Calculated properties

Compound  Symmetry  Functional  Remark  Result
Fr2CrI4  I4/mmm  r2SCAN+U+rVV10  -  magnitude of the Cr spin magnetic moment with spin-orbit coupling 3.84 μB; total spin moment (SOC included) 4.01 μB per formula unit
lanthanum silver antimonide (La₂AgSb₄)  P4̄m2  r2SCAN+rVV10  -  ε_2^inter(0.5 eV) 25; ε_2^inter(0.75 eV) 26; ε_2^inter(1 eV) 24; ε_2^inter(1.25 eV) 12; ε_2^inter(1.5 eV) 10; ε_2^inter(2 eV) 8.0
NaTlBaCl6  P312  r2SCAN+rVV10 shifted to the HSE06 gap  -  long-wavelength refractive index 1.76; electronic contribution to the dielectric constant 3.11; refractive index at 589 nm 1.81; long-wavelength Δn 0.005; optical birefringence at 589 nm 0.006; Abbe number 22
CaYPt₂Ga₂ intermetallic  P3̄m1  DFT (r2SCAN)  -  ε_2^inter(3 eV) 8.3; ε_2^inter(5 eV) 6.3
TaRu₅Ga₄ intermetallic  P4/mmm  DFT (r2SCAN)  -  ε_2^inter(0.5 eV) 61; ε_2^inter(0.75 eV) 32; ε_2^inter(1 eV) 13; ε_2^inter(1.25 eV) 8.2; ε_2^inter(1.5 eV) 8.8; ε_2^inter(2 eV) 17
C₁₀H₁₄Cl₂N₂O₂Pd  P1̄  hybrid DFT (HSE06)  -  computed E_g 3.99 eV
RbFeF4  P4/mbm  hybrid DFT (HSE06)  -  largest sphere-integrated Fe moment magnitude 4.07 μB; largest sphere-integrated F moment magnitude 0.11 μB
rubidium lead cerium bromide (RbPb₂CeBr₈)  P2/m  hybrid DFT (HSE06)  -  computed direct gap E_g^dir 3.85 eV
Cu₆Au₂Zn intermetallic  C2/m  DFT (r2SCAN)  -  450 nm reflectance 59 %; 550 nm reflectance 65 %; 633 nm reflectance 74 %; 650 nm reflectance 76 %
MgNi₄Rh intermetallic  F4̄3m  DFT (r2SCAN)  -  average QTAIM charge of Mg 1.63 e; average QTAIM charge of Ni -0.27 e; average QTAIM charge of Rh -0.56 e
Mg₄Ni₂GaAl intermetallic  P6̄m2  DFT (r2SCAN)  -  intraband plasma frequency 5.14 eV; root mean square (RMS) electron velocity on the Fermi surface 7.11 ×10⁵ m/s; ρ·λ 14.5 ×10⁻¹⁶ Ω m²; minimum unscreened plasma frequency 2.68 eV; ω_p,max 6.00 eV; resistivity–mean free path product along the best axis 11.2 ×10⁻¹⁶ Ω m²
TiCoPdZn intermetallic  P4mm  DFT (r2SCAN)  -  average QTAIM charge of Ti 1.43 e; average QTAIM charge of Co -0.69 e; average QTAIM charge of Pd -0.92 e; average QTAIM charge of Zn 0.18 e
C₉H₁₄N₄O₄  P2₁  r2SCAN+rVV10  -  shortest H–O distance 0.98 Å; shortest H–N distance 1.02 Å; shortest C–H distance 1.08 Å; shortest C–O distance 1.24 Å; shortest C–N distance 1.29 Å; d_NN(N–N) 1.35 Å
rubidium cerium holmium sulfide (Rb₃CeHo₂S₆)  C2/m  r2SCAN+rVV10 shifted to the HSE06 gap  4f levels left out  direct absorption onset at α = 1 μm⁻¹ 3.16 eV; computed absorption onset relative to the band gap 0.23 eV; direct absorption onset at α = 10 μm⁻¹ 5.45 eV; direct contribution to the absorption coefficient at 589 nm 0.00 per μm; maximum theoretical PV efficiency for a 0.5-micrometer-thick absorber (direct absorption only) 2.6 %
BaP3NO11  P21/c  DFT (r2SCAN)  -  shortest N–O distance 1.16 Å; shortest P–O distance 1.47 Å; shortest Ba–O distance 2.62 Å
sodium vanadium bromide (NaV₂Br₆)  C2/m  r2SCAN+U+rVV10  -  width of the photon-energy range with hyperbolic dispersion 0.19 eV; average imaginary part of the interband relative permittivity (800–2500 nm) 0.34